First-principles data

Crystal & Space group & Case & Method & Remark & Result & measured \\
\hline
InS & I4/mcm & - & DFT-LDA & - & calculated E_g 0.00 eV & InS (β, orthorhombic, Pnnm): band gap = 2.07 eV (indirect) \\
Sc4InGeC2(11-20) surface & P-6m2 & 8.2 Å film & DFT-LDA & doubtful: it includes the strain energy of another functional's geometry & surface energy γ 1.60 J/m^2 & - \\
Ba2Al(110) surface & C2/m & 8.8 Å film & MS-B86bl & doubtful: a label or description may not fit the structure that was computed & workfunction 2.10 eV & - \\
WSnS4 & Cm & Ta substitutional on W (Ta_W), 1 in 6 & DFT-LDA & - & average DOS within approximately ±0.4 eV of the Fermi level 0.430 states/eV per atom & - \\